First-principles data

The V_{Sn} defect in wurtz-stannite Li₂CdSnS₄ (at the allowed chemical potentials that minimize its formation energy) was studied in r2SCAN with HSE06 band edges (remark: further charges may be stable), where its formation energy at the VBM for charge state -4 equals 13.93 eV.
Within r2SCAN+rVV10 with HSE06 band edges, a substitutional vanadium impurity at the Cu site in La₃Cu₃Bi₄ (I4̄3d) (at the allowed chemical potentials that minimize its formation energy) (remark: further charges may be stable) is found to have a formation energy at the VBM for charge state 0 of 1.67 eV, a formation energy at the VBM for charge state -1 of 1.84 eV and a formation energy at the VBM for charge state -2 of 2.87 eV.
The Pm_{Ga} defect in Ga₅As₃S₃ (Pmm2) (Wyckoff site 2g, x = 0, y = 0.35, z = 0.03, growth conditions minimizing the defect's E_form) was studied in r2SCAN with HSE06 band edges, where its formation energy at the VBM for charge state 0 equals 1.29 eV and its formation energy at the VBM for charge state -2 equals 5.22 eV.
Mg on Al's site in GaAl3Sb4 (P-43m) (in the growth that favours it most) was studied in r2SCAN+rVV10 with HSE06 band edges, where its formation energy at the VBM for charge state 0 equals 0.96 eV and its formation energy at the VBM for charge state -1 equals 1.01 eV.